DFT results

amorphous 2:3:1 indium-gallium-zinc oxide, O atom (bonded to 1 In and 2 Zn; 3.02 Å from the defect) at an O vacancy holding one H (charge -1; as H on metal; the missing O was bonded to 1 In, 1 Ga and 2 Zn; nearest metals Zn at 1.8 Å, Zn at 1.9 Å, Ga at 2.1 Å, In at 2.4 Å and In at 3.4 Å); LAK on r²SCAN geometries (remark: such values missed their lab check; a learned potential made the glass; metals trap two of the electrons, and in HSE06 such forms are almost never as stable as charge +1); C_Q(¹⁷O): 2.96 MHz
amorphous In-Ga-Zn oxide (In:Ga:Zn = 1:4:1), O atom (bonded to 3 Ga and 1 Zn; 2.89 Å from the defect) at an O vacancy holding one H (charge +1; as H on metal; the missing O was bonded to 1 In, 2 Ga and 1 Zn; nearest metals Ga at 1.8 Å, In at 2.3 Å, Ga at 2.8 Å, Zn at 2.9 Å and Zn at 3.2 Å); DFT-r2SCAN (remark: such values missed their lab check; a learned potential made the glass); C_Q(¹⁷O): -3.59 MHz; asymmetry ηQ of the quadrupole coupling tensor: 0.28
amorphous In-Ga-Zn oxide (In:Ga:Zn = 2:1:3), O atom (bonded to 2 In and 1 Ga; 2.68 Å from the defect) at interstitial H (charge -1; as a hydroxyl; nearest metals Zn at 2.5 Å, Zn at 2.5 Å, In at 2.7 Å, Ga at 2.7 Å and Zn at 3.2 Å); LAK on r²SCAN geometries (remark: such values missed their lab check; a learned potential made the glass; it may ionize in a larger cell; metals trap two of the electrons, and in HSE06 such forms are almost never as stable as charge +1); C_Q(¹⁷O): 4.32 MHz
amorphous InZnO_x (In/Zn = 2/1), O atom (bonded to 4 In at 2.15 to 2.51 Å), no defects, quench #6; HSE06 on r²SCAN geometries (remark: such values missed their lab check; a learned potential made the glass); C_Q(¹⁷O): 2.60 MHz
amorphous Ga-Zn oxide (Ga:Zn = 1:1), O atom (bonded to 1 Ga and 2 Zn; 2.89 Å from the defect) at an O vacancy (charge 0; the missing O was bonded to 2 Ga and 1 Zn; nearest metals Ga at 1.6 Å, Zn at 1.7 Å, Ga at 2.8 Å, Zn at 3.0 Å and Ga at 3.2 Å); LAK on r²SCAN geometries (remark: such values missed their lab check; a learned potential made the glass); C_Q(¹⁷O): 4.29 MHz
amorphous 1:2:1 indium-gallium-zinc oxide, O atom (bonded to 4 In; 2.79 Å from the defect) at an O vacancy holding one H (charge +1; as H on metal; the missing O was bonded to 2 In, 1 Ga and 1 Zn; nearest metals Zn at 2.0 Å, In at 2.2 Å, In at 2.3 Å, Ga at 2.5 Å and In at 3.3 Å); HSE06 on r²SCAN geometries (remark: such values missed their lab check; a learned potential made the glass); C_Q(¹⁷O): -1.72 MHz
amorphous 1:1:2 indium-gallium-zinc oxide, O atom (bonded to 1 In, 1 Ga and 2 Zn at 1.79 to 2.39 Å), no defects, quench #7; DFT-r2SCAN (remark: such values missed their lab check; a learned potential made the glass); C_Q(¹⁷O): 3.14 MHz; asymmetry ηQ of the quadrupole coupling tensor: 0.64
amorphous In-Ga-Zn oxide (In:Ga:Zn = 4:1:1), O atom (bonded to 3 In and 1 Zn; 3.44 Å from the defect) at an O vacancy (charge 0; the missing O was bonded to 4 In; nearest metals In at 1.6 Å, In at 1.9 Å, In at 2.0 Å, In at 2.7 Å and In at 3.6 Å); LAK on r²SCAN geometries (remark: such values missed their lab check; a learned potential made the glass); C_Q(¹⁷O): -1.86 MHz
amorphous 10:1:1 indium-gallium-zinc oxide, O atom (bonded to 3 In and 1 Zn; 2.98 Å from the defect) at interstitial H (charge +1; as a hydroxyl; nearest metals In at 2.6 Å, Ga at 2.7 Å, In at 2.7 Å, In at 3.3 Å and In at 3.4 Å); LAK on r²SCAN geometries (remark: such values missed their lab check; a learned potential made the glass; includes a lasting rearrangement of the glass); C_Q(¹⁷O): -4.01 MHz
amorphous InZnO_x (In/Zn = 1/1), O atom (bonded to 2 In and 2 Zn at 1.94 to 2.21 Å), no defects, quench #6; HSE06 on r²SCAN geometries (remark: such values missed their lab check; a learned potential made the glass); C_Q(¹⁷O): -1.60 MHz
amorphous InZnO_x (In/Zn = 1/2), O atom (bonded to 1 In and 2 Zn; 3.87 Å from the defect) at interstitial H (charge +1; as a hydroxyl; nearest metals Zn at 2.4 Å, Zn at 2.5 Å, In at 2.7 Å, In at 2.7 Å and Zn at 3.0 Å); LAK on r²SCAN geometries (remark: such values missed their lab check; a learned potential made the glass); C_Q(¹⁷O): 3.81 MHz
amorphous 1:3:6 indium-gallium-zinc oxide, O atom (bonded to 4 Zn at 1.97 to 2.07 Å), no defects, quench #7; DFT-r2SCAN (remark: such values missed their lab check; a learned potential made the glass); C_Q(¹⁷O): 1.97 MHz; asymmetry ηQ of the quadrupole coupling tensor: 0.87
amorphous GaZnO_x (Ga/Zn = 2/1), O atom (bonded to 2 Ga and 1 Zn; 3.87 Å from the defect) at interstitial H (charge +1; as a hydroxyl; nearest metals Ga at 2.3 Å, Zn at 2.6 Å, Zn at 2.6 Å, Ga at 3.1 Å and Zn at 3.1 Å); DFT-r2SCAN (remark: such values missed their lab check; a learned potential made the glass); C_Q(¹⁷O): 5.21 MHz; asymmetry ηQ of the quadrupole coupling tensor: 0.42
amorphous 3:2:1 indium-gallium-zinc oxide, O atom (bonded to 1 In, 1 Ga and 1 Zn; 3.78 Å from the defect) at interstitial H (charge -1; as H on metal; nearest metals In at 1.8 Å, Ga at 2.5 Å, Zn at 2.7 Å, In at 3.0 Å and Ga at 3.1 Å); LAK on r²SCAN geometries (remark: such values missed their lab check; a learned potential made the glass; usually not the lowest form at this charge; the sign means little, as η is near 1); C_Q(¹⁷O): 4.87 MHz
amorphous InGaO_x (In/Ga = 1/5), O atom (bonded to 3 Ga; 3.40 Å from the defect) at an O vacancy (charge 0; the missing O was bonded to 3 Ga; nearest metals Ga at 1.4 Å, Ga at 1.7 Å, Ga at 2.1 Å, Ga at 3.1 Å and Ga at 3.6 Å); DFT-r2SCAN (remark: such values missed their lab check; a learned potential made the glass); C_Q(¹⁷O): 5.59 MHz; asymmetry ηQ of the quadrupole coupling tensor: 0.67
amorphous InGaO_x (In/Ga = 3/1), O atom (bonded to 3 In; to 4 In without the defect; 2.94 Å from the defect) at an O vacancy holding one H (charge +1; as H on metal; the missing O was bonded to 4 In; nearest metals In at 2.2 Å, In at 2.3 Å, In at 2.3 Å, In at 2.4 Å and In at 3.6 Å); HSE06 on r²SCAN geometries (remark: such values missed their lab check; a learned potential made the glass); C_Q(¹⁷O): 4.95 MHz
amorphous GaZnO_x (Ga/Zn = 5/1), O atom (bonded to 2 Ga and 1 Zn; 3.47 Å from the defect) at interstitial H (charge +1; as a hydroxyl; nearest metals Ga at 2.4 Å, Ga at 2.4 Å, Ga at 2.6 Å, Zn at 2.7 Å and Zn at 3.1 Å); HSE06 on r²SCAN geometries (remark: such values missed their lab check; a learned potential made the glass); C_Q(¹⁷O): 5.36 MHz
InGaZnO4 with an amorphous structure, O atom (of a hydroxyl; neighbours Ga at 1.91 Å (which has 4 O), Ga at 2.12 Å (5 O); H at 0.967 Å; 0.97 Å from the defect) at interstitial H (charge -1; as a hydroxyl; nearest metals Ga at 2.6 Å, Ga at 2.7 Å, In at 2.9 Å, Ga at 3.0 Å and Ga at 3.4 Å); DFT-r2SCAN (remark: such values missed their lab check; a learned potential made the glass; metals trap two of the electrons, and in HSE06 such forms are almost never as stable as charge +1; includes a lasting rearrangement of the glass); C_Q(¹⁷O): -6.88 MHz; asymmetry ηQ of the quadrupole coupling tensor: 0.67
amorphous 5:1:6 indium-gallium-zinc oxide, O atom (bonded to 1 In, 1 Ga and 2 Zn; 3.53 Å from the defect) at an O vacancy holding two H (charge 0; as two H on metals; the missing O was bonded to 4 Zn; nearest metals Zn at 1.9 Å, Zn at 1.9 Å, Zn at 1.9 Å, Zn at 2.2 Å and Ga at 3.5 Å); DFT-r2SCAN (remark: such values missed their lab check; a learned potential made the glass); C_Q(¹⁷O): -3.86 MHz; asymmetry ηQ of the quadrupole coupling tensor: 0.68
In2O3 with an amorphous structure, O atom (bonded to 3 In; to 4 In without the defect; 3.02 Å from the defect) at an O vacancy (charge 0; the missing O was bonded to 4 In; nearest metals In at 1.9 Å, In at 2.1 Å, In at 2.3 Å, In at 2.8 Å and In at 3.9 Å); HSE06 on r²SCAN geometries (remark: such values missed their lab check; a learned potential made the glass; the structure isn't a minimum in HSE06; it may ionize in a larger cell); C_Q(¹⁷O): 5.09 MHz
amorphous In-Zn oxide (In:Zn = 5:1), O atom (bonded to 4 In; 2.94 Å from the defect) at an O vacancy (charge +2; the missing O was bonded to 4 In; nearest metals In at 2.3 Å, In at 2.7 Å, In at 2.7 Å, In at 2.9 Å and In at 3.5 Å); DFT-r2SCAN (remark: such values missed their lab check; a learned potential made the glass; includes a lasting rearrangement of the glass); C_Q(¹⁷O): 1.97 MHz; asymmetry ηQ of the quadrupole coupling tensor: 0.76
amorphous InGaO_x (In/Ga = 1/1), O atom (bonded to 3 Ga; 3.24 Å from the defect) at an O vacancy holding one H (charge -1; as H on metal; the missing O was bonded to 3 In and 1 Ga; nearest metals In at 1.6 Å, Ga at 1.7 Å, In at 2.4 Å, In at 2.4 Å and Ga at 3.6 Å); LAK on r²SCAN geometries (remark: such values missed their lab check; a learned potential made the glass; metals trap two of the electrons, and in HSE06 such forms are almost never as stable as charge +1); C_Q(¹⁷O): 6.72 MHz
amorphous InGaO_x (In/Ga = 2/1), O atom (bonded to 4 In; 3.26 Å from the defect) at interstitial H (charge +1; as a hydroxyl; nearest metals In at 2.5 Å, In at 2.6 Å, In at 2.8 Å, Ga at 2.9 Å and In at 3.0 Å); LAK on r²SCAN geometries (remark: such values missed their lab check; a learned potential made the glass; includes a lasting rearrangement of the glass); C_Q(¹⁷O): 1.25 MHz
amorphous 1:3:2 indium-gallium-zinc oxide, O atom (bonded to 1 In, 1 Ga and 2 Zn; 3.93 Å from the defect) at interstitial H (charge +1; as a hydroxyl; nearest metals Ga at 2.3 Å, Zn at 2.4 Å, Zn at 2.4 Å, Ga at 2.7 Å and Zn at 2.7 Å); HSE06 on r²SCAN geometries (remark: such values missed their lab check; a learned potential made the glass); C_Q(¹⁷O): -2.14 MHz
Ga2O3 with an amorphous structure, O atom (neighbours Ga at 1.85 Å (which has 4 O), Ga at 1.85 Å (5 O), Ga at 2.06 Å (4 O); 2.12 Å from the defect) at an O vacancy holding two H (charge 0; as two H on metals; the missing O was bonded to 3 Ga; nearest metals Ga at 1.6 Å, Ga at 2.0 Å, Ga at 2.1 Å, Ga at 3.0 Å and Ga at 3.6 Å); HSE06 on r²SCAN geometries (remark: such values missed their lab check; a learned potential made the glass); C_Q(¹⁷O): 4.70 MHz; asymmetry ηQ of the quadrupole coupling tensor: 0.42
amorphous In-Ga-Zn oxide (In:Ga:Zn = 3:1:2), O atom (bonded to 2 In and 2 Zn; 3.36 Å from the defect) at interstitial H (charge +1; as a hydroxyl; nearest metals Zn at 2.4 Å, Zn at 2.5 Å, Zn at 2.7 Å, Zn at 2.8 Å and Ga at 3.1 Å); DFT-r2SCAN (remark: such values missed their lab check; a learned potential made the glass; the sign means little, as η is near 1); C_Q(¹⁷O): 2.13 MHz; asymmetry ηQ of the quadrupole coupling tensor: 0.97
amorphous InZnO_x (In/Zn = 1/5), O atom (bonded to 1 In and 3 Zn; 3.00 Å from the defect) at interstitial H (charge +1; as a hydroxyl; nearest metals Zn at 2.2 Å, Zn at 2.3 Å, Zn at 2.4 Å, Zn at 2.5 Å and Zn at 2.6 Å); DFT-r2SCAN (remark: such values missed their lab check; a learned potential made the glass); C_Q(¹⁷O): -3.56 MHz; asymmetry ηQ of the quadrupole coupling tensor: 0.30